{"compound": "Hg3 S2 Te1", "space_group": "P3m1, trigonal", "system": "Zn atom occupying a Hg lattice site (ZnHg) (next to 3 S and 1 Te), 1 in 12", "method": "rVV10", "calculated energy gap between occupied and unoccupied states [eV]": 0.000}
{"compound": "Cd3Se2Te", "space_group": "P63mc", "system": "Ag substituting for Cd (next to 4 Se), 1 in 18", "method": "DFT-PBEsol", "calculated energy gap between occupied and unoccupied states [eV]": 0.000}
{"compound": "GeSiC2", "space_group": "P3m1", "system": "neutral Si interstitial, 36-atom cell", "method": "DFT-PBE", "calculated energy gap between occupied and unoccupied states [eV]": 0.000}
{"compound": "Sn2Ge3Si3", "space_group": "P3m1", "system": "Ga substituting for Sn (next to 1 Ge and 3 Si), 1 in 8", "method": "DFT-PBE", "calculated energy gap between occupied and unoccupied states [eV]": 0.000}
{"compound": "HfTiSe4", "space_group": "Pc", "system": "Sb substituting for Se (site 3 of 4), 1 in 16", "method": "DFT-PBEsol", "calculated energy gap between occupied and unoccupied states [eV]": 0.000}
{"compound": "Hg1 Se1 Te1 Zn1", "space_group": "R3m, rhombohedral", "method": "DFT-PBE", "calculated energy gap between occupied and unoccupied states [eV]": 0.000}
{"compound": "Al1 Ga2 In3 P6", "space_group": "P3m1, trigonal", "system": "Ge atom occupying a P lattice site (GeP) (site 3 of 6), 16.7% Ge", "method": "DFT-PBEsol", "calculated energy gap between occupied and unoccupied states [eV]": 0.000}
{"compound": "InAl2P2As", "space_group": "P3m1", "system": "Cd substituting for In, 25% Cd", "method": "hybrid DFT (HSE06)", "calculated energy gap between occupied and unoccupied states [eV]": 0.000}
{"compound": "Ga4GeS8", "space_group": "C2/m", "system": "As substituting for S (next to 2 Ga and 1 Ge), 1 in 24", "method": "RPBE", "calculated energy gap between occupied and unoccupied states [eV]": 0.230}
{"compound": "ordered GaAs0.5Sb0.5", "space_group": "Pmm2, orthorhombic", "method": "DFT-PBE", "calculated energy gap between occupied and unoccupied states [eV]": 0.000}
{"compound": "indium(III) arsenide", "system": "Ge atom occupying an As lattice site (GeAs), 1 in 16", "method": "rSCAN", "calculated energy gap between occupied and unoccupied states [eV]": 0.000}
{"compound": "SnGeSi6", "space_group": "P-42m", "system": "Bi substituting for Sn, 1 in 4", "method": "rev-vdW-DF2", "calculated energy gap between occupied and unoccupied states [eV]": 0.000}
{"compound": "Ge3Si", "space_group": "P1", "system": "Al substituting for Ge (site 1 of 9), 1 in 18", "method": "GFN1-xTB (tight binding)", "calculated energy gap between occupied and unoccupied states [eV]": 0.000}
{"compound": "Ga3PAsSb", "space_group": "P3m1", "system": "neutral Ga vacancy (next to 3 As and 1 Sb), 24-atom cell", "method": "DFT-PBE", "calculated energy gap between occupied and unoccupied states [eV]": 0.000}
{"compound": "Hf1 S8 Ti2 Zr1", "space_group": "P2/m, monoclinic", "method": "DFT-PBE", "calculated energy gap between occupied and unoccupied states [eV]": 0.081}
{"compound": "SnGe5Se6", "space_group": "Pm", "method": "HSE06@PBE", "remark": "doubtful: the step to a band edge, which was taken from another method's bands, may not hold here", "calculated energy gap between occupied and unoccupied states [eV]": 0.000}
{"compound": "N5 Sc3 Y2", "space_group": "Immm, orthorhombic", "system": "C atom occupying a N lattice site (CN) (next to 4 Sc and 2 Y), 20% C", "method": "DFT-PBEsol", "calculated energy gap between occupied and unoccupied states [eV]": 0.000}
{"compound": "Pb3 Se4 Sn2 Te1", "space_group": "I4mm, tetragonal", "method": "rev-vdW-DF2", "calculated energy gap between occupied and unoccupied states [eV]": 0.040}
{"compound": "Mo1 S1 Te3 W1", "space_group": "P-3m1, trigonal", "method": "rev-vdW-DF2", "calculated energy gap between occupied and unoccupied states [eV]": 0.000}
{"compound": "Zr3Ge3N8", "space_group": "R3", "system": "neutral N vacancy (next to 3 Ge), 28-atom cell", "method": "DFT-PBE", "calculated energy gap between occupied and unoccupied states [eV]": 0.000}
{"compound": "Cd3 Hg1 Se6 Zn2", "space_group": "P3m1, trigonal", "method": "HSE06@PBE", "calculated energy gap between occupied and unoccupied states [eV]": 0.913}
{"compound": "CsHgSb", "space_group": "P63/mmc", "system": "Sn substituting for Sb, 25% Sn", "method": "DFT (r2SCAN)", "remark": "doubtful: the moment doesn't fit the electron count, so bands are partly filled on this k-mesh", "calculated energy gap between occupied and unoccupied states [eV]": 0.000}
{"compound": "GST124", "space_group": "R3m, rhombohedral", "system": "neutral Te vacancy defect (VTe) (next to 3 Sb), 28-atom cell", "method": "DFT (LDA)", "calculated energy gap between occupied and unoccupied states [eV]": 0.136}
{"compound": "Ge1 N4 Si1 Zn2", "space_group": "Pc, monoclinic", "system": "neutral native Si interstitial (Si_i), 32-atom cell", "method": "HSE06@PBE", "calculated energy gap between occupied and unoccupied states [eV]": 1.623}
{"compound": "ordered WS0.75Se1.25", "space_group": "P3m1, trigonal", "system": "Br atom occupying a S lattice site (BrS) (site 2 of 3), 1 in 9", "method": "DFT-PBE", "calculated energy gap between occupied and unoccupied states [eV]": 0.000}
{"compound": "MoWO6", "space_group": "P4mm", "system": "neutral Mo-on-W antisite, 32-atom cell", "method": "DFT-PBEsol", "calculated energy gap between occupied and unoccupied states [eV]": 0.069}
{"compound": "Al2 As3 Ga3 P2", "space_group": "Cm, monoclinic", "system": "neutral As vacancy defect (VAs) (next to 4 Ga), 30-atom cell", "method": "PW91", "calculated energy gap between occupied and unoccupied states [eV]": 0.000}
{"compound": "C", "space_group": "Fmmm", "system": "neutral H interstitial, 24-atom cell", "method": "rev-vdW-DF2", "calculated energy gap between occupied and unoccupied states [eV]": 0.000}
{"compound": "ordered BiTe0.5Se0.5", "space_group": "P3m1, trigonal", "system": "Cl atom occupying a Te lattice site (ClTe) (site 3 of 3), 1 in 9", "method": "r²SCAN+D4", "calculated energy gap between occupied and unoccupied states [eV]": 0.000}
{"compound": "germanium", "space_group": "P-3m1, trigonal", "system": "neutral Ge vacancy (VGe), 36-atom cell", "method": "hybrid DFT (HSE06)", "calculated energy gap between occupied and unoccupied states [eV]": 0.000, "net μ_spin per cell [Bohr magnetons]": 0.000, "largest local magnetic moment (spin contribution) [Bohr magnetons]": 0.000}
{"compound": "Sn2Si3Ge5", "space_group": "Cm", "system": "Al substituting for Si (site 1 of 2), 1 in 9", "method": "rev-vdW-DF2", "calculated energy gap between occupied and unoccupied states [eV]": 0.000}
{"compound": "ordered In0.25Ga0.75S", "space_group": "P3m1, trigonal", "system": "As atom occupying a S lattice site (AsS) (site 1 of 4), 1 in 16", "method": "PBEsol+D3", "calculated energy gap between occupied and unoccupied states [eV]": 0.000}